| compound | space group | case | functional | remark | result |
|---|---|---|---|---|---|
| monoclinic ordered Sn₀.₂₅Si₀.₇₅O₂ | C2 | +4.5% (001) biaxial strain | rigid-ion Morse (force field) | doubtful: the cells may differ in a second way, such as a distortion that only some of them made, so their differences needn't come from the stated change | strain energy Es 4.970 meV atom⁻¹ |
| n = 2 Ruddlesden–Popper Sr₃Ti₂O₇ | - | +1.5% (100) biaxial strain | r2SCAN | - | strain energy Es 5.238 meV atom⁻¹; mean in-plane stress σ∥ (positive = tensile) 4.465 GPa |
| orthorhombic ordered HgS₀.₂Te₀.₈ | Imm2 | +3% (010) biaxial strain | GAM | - | strain energy Es 9.451 meV atom⁻¹; mean in-plane stress σ∥ (positive = tensile) 1.395 GPa |
| orthorhombic MnFe₃Co₃Pt | Pmm2 | under biaxial strain of +2.4% in the (010) plane, other dimensions fixed | MACE-MPA-0 (machine-learned potential) | - | strain energy Es 17.23 meV atom⁻¹; mean in-plane stress σ∥ (positive = tensile) 8.798 GPa |
| rhombohedral magnesium germanium nitride (MgGeN₂) | R-3m | uniaxial [1-100] strain of -0.5% | WC | - | strain energy Es 0.297 meV atom⁻¹; tension-positive uniaxial stress -1.996 GPa |
| tetragonal Hf₂GeSiO₈ | I-4 | under biaxial strain of +1.5% in the (001) plane, other dimensions fixed | PBEsol | - | strain energy Es 8.076 meV atom⁻¹; mean in-plane stress σ∥ (positive = tensile) 8.952 GPa |
| tetragonal TiTa₂Ge₂ | P4/mbm | +4.5% shear, axes [001] and [100] | PET-OMAD-S (machine-learned potential) | - | strain energy Es 11.63 meV atom⁻¹; shear stress 5.193 GPa |
| BaSeP2O8 | C2/m | -1.5% biaxial strain in the (001) plane | r2SCAN | - | strain energy Es 3.501 meV atom⁻¹; mean in-plane stress σ∥ (positive = tensile) -2.366 GPa |
| monoclinic Ag₂Cu₂AlInGa₂Se₄Te₄ | C2 | -1% (100) biaxial strain | CHGNet 0.3.0 (machine-learned potential) | - | strain energy Es 0.417 meV atom⁻¹; mean in-plane stress σ∥ (positive = tensile) -0.231 GPa |
| LiLa2RuO6 | P21/c | -2.4% biaxial strain in the (001) plane | SevenNet-l3i5 (machine-learned potential) | - | strain energy Es 6.773 meV atom⁻¹; mean in-plane stress σ∥ (positive = tensile) -3.605 GPa |
| delafossite LaCuO₂ | R-3m | -3% (11-20) biaxial strain | PBEsol | - | strain energy Es 20.02 meV atom⁻¹; mean in-plane stress σ∥ (positive = tensile) -6.150 GPa |
| YNiIn | P-62m | +3% biaxial strain in the (10-10) plane | SevenNet-l3i5 (machine-learned potential) | - | strain energy Es 9.092 meV atom⁻¹; mean in-plane stress σ∥ (positive = tensile) 2.324 GPa |
| Hf2SnS4Se2 | P3m1 | +1.5% biaxial strain in the (0001) plane, other dimensions held | SevenNet-l3i5+D3(BJ) (machine-learned potential) | - | strain energy Es 4.886 meV atom⁻¹; mean in-plane stress σ∥ (positive = tensile) 2.194 GPa |
| Mo3Pt5 | Pmm2 | +3.6% uniaxial strain along [100], other dimensions held | PET-OMat-S (machine-learned potential) | - | strain energy Es 19.34 meV atom⁻¹; tension-positive uniaxial stress 10.83 GPa |
| 21H-SiC | P3m1 | +1.5% biaxial strain in the (0001) plane | r2SCAN+D3(BJ) | - | strain energy Es 8.803 meV atom⁻¹; mean in-plane stress σ∥ (positive = tensile) 8.918 GPa |
| orthorhombic GaIn₅As₃Sb₃ | Pmm2 | uniaxial [100] strain of +2.4% | N12 | - | strain energy Es 3.506 meV atom⁻¹; tension-positive uniaxial stress 1.488 GPa |
| rhombohedral Mg₂ZrPbO₆ | R3 | under biaxial strain of +3% in the (0001) plane, other dimensions fixed | MACE-MPA-0+D3(BJ) (machine-learned potential) | - | strain energy Es 23.30 meV atom⁻¹; mean in-plane stress σ∥ (positive = tensile) 9.798 GPa |
| orthorhombic Ti₆W₅Al | Immm | uniaxial [100] strain of +3% | PET-OMat-S (machine-learned potential) | - | strain energy Es 3.688 meV atom⁻¹; tension-positive uniaxial stress 2.624 GPa |
| triclinic Cs₂NaLi₂Br₅ | P1 | uniaxial [100] strain of +3% | PET-OMAD-S+D3(BJ) (machine-learned potential) | doubtful | strain energy Es 1.380 meV atom⁻¹; tension-positive uniaxial stress 0.475 GPa |
| Nb3Au | Pm-3n | +1.5% uniaxial strain along [001] | PET-OMat-S (machine-learned potential) | - | strain energy Es 2.592 meV atom⁻¹; tension-positive uniaxial stress 3.123 GPa |
| Ru5Rh | C2/m | +2.4% biaxial strain in the (001) plane | SevenNet-0 (machine-learned potential) | - | strain energy Es 8.055 meV atom⁻¹; mean in-plane stress σ∥ (positive = tensile) 3.894 GPa |
| monoclinic SnSi₄Ge₄C | Cm | +0.75% (100) biaxial strain | r2SCAN | - | strain energy Es 1.320 meV atom⁻¹; mean in-plane stress σ∥ (positive = tensile) 1.414 GPa |
| hexagonal CaSb | P6₃/mmc | +3% (0001) biaxial strain | HSE06 | doubtful | strain energy Es 15.46 meV atom⁻¹ |
| trigonal Sc₄Ni₆SiGe | P-3m1 | +1.6% [11-20] uniaxial strain, lateral dimensions fixed | MACE-MPA-0 (machine-learned potential) | - | strain energy Es 2.366 meV atom⁻¹; tension-positive uniaxial stress 3.287 GPa |